Simulation summary

CdMgSSe (R3m, #160), +1.5% biaxial strain in the (0001) plane; r2SCAN; lattice constant a 4.238 Å; c 40.39 Å; D_calc 3.929 g/cc; mean nearest-neighbor separation 2.526 Å; shortest Cd–neighbor distance in the first coordination shell 2.572 Å; longest center-to-vertex distance in the Cd coordination polyhedron 2.655 Å
27R-SiC (R3m), +1.5% uniaxial strain along [1-100]; PBEsol; lowest optical phonon frequency at Γ (imaginary shown as negative) 97.57 cm-1
ZrTi2Al2 (P4/mbm); r2SCAN; DOS within ~0.2 eV of E_F 1.000 states/eV per atom
ThCr2Si2-type LaNi2As2, +0.75% biaxial strain in the (001) plane; HSE06; DOS within ~0.2 eV of E_F 0.306 states/eV per atom; strain-induced change in total energy 1.064 meV/atom; average in-plane stress (tensile positive) 1.518 GPa
KInO2 (P63/mmc); PBEsol; calculated energy gap 2.24 eV
rhombohedral LaFeO3, -3% uniaxial strain along [0001], other dimensions held; PBEsol (remark: doubtful); strain-induced change in total energy 8.950 meV/atom; tension-positive uniaxial stress -9.025 GPa
ordered Ga0.2In0.8As (Imm2, #44); PBEsol; ΔE_f -0.21 eV/atom
CsAgPo (P4/nmm, #129); PET-MAD-S 1.6 (machine-learned potential); average volume per atom 38.0 A^3/atom
K4Na4SOSe2 (I4mm, #107); HSE06 (remark: doubtful: the cell and its end members may not have kept one structure); enthalpy of mixing ΔH_mix from the P4mm end members K2Na2SSe and K2Na2OSe -2.171 meV/atom
In2PdClBr3 (Amm2, #38); PBEsol; average volume per atom 31.1 A^3/atom
BaSr2NiS4 (C2/c, #15); PBEsol (remark: not the ground state); average volume per atom 24.9 A^3/atom
LaCoNiAs2 (I-4m2, #119), -3% uniaxial strain along [001]; rMS-RPBEl (remark: doubtful: it relaxed to a cell whose proportions differ from the given one's by over 8%); DOS within ~0.2 eV of E_F 0.558 states/eV per atom; spin polarization around the Fermi energy -20.18 %; largest on-site spin moment 1.297 Bohr magnetons; strain-induced change in total energy 2.489 meV/atom; tension-positive uniaxial stress -1.482 GPa
ZrAgIn (F-43m, #216); MACE-MPA-0 (machine-learned potential); average volume per atom 23.3 A^3/atom
Pt4S2Se5Te (P3m1); sX-LDA; DOS within ~0.4 eV of E_F 0.232 states/eV per atom
SrCaPt3Zn (R3m); LDA; DOS within ~0.2 eV of E_F 0.271 states/eV per atom
Ir2Al3 (I4/mmm, #139); r2SCAN; c-axis resistivity–mean free path product 47.94 10⁻¹⁶ Ω m²
BaSi2 (P6/mmm), -3% biaxial strain in the (11-20) plane, other dimensions held; M06-SX; DOS within ~0.2 eV of E_F 0.412 states/eV per atom; average electron speed at the Fermi level 8.187 10⁵ m/s; average in-plane stress (tensile positive) -4.651 GPa
Sc2InAlN4 (R-3m, #166); MS1; ΔE_f -1.16 eV/atom
Ta4Mn (I4/m); PBEsol; DOS within ~0.2 eV of E_F 0.837 states/eV per atom
ordered Ga0.2Al0.8P (R3m, #160), on the lattice of GaAl4As5; r2SCAN; mean nearest-neighbor separation 2.457 Å; mean distance d_avg of the 4 nearest atoms from the P site 2.458 Å
SrMgBeN2 (I4mm, #107); HSE06; electron effective mass m* 0.22 m₀
BaAg2Sn3 (P6/mmm); optB88-vdW (remark: doubtful); DOS within ~0.2 eV of E_F 0.429 states/eV per atom
beta-Al2TiO5 (Cmcm), +1% uniaxial strain along [001]; PBEsol; average volume per atom 10.2 A^3/atom
Sn3SeS5 (R3, #146), -2.25% uniaxial strain along [11-20]; LDA; strain-induced change in total energy 4.299 meV/atom; tension-positive uniaxial stress -2.794 GPa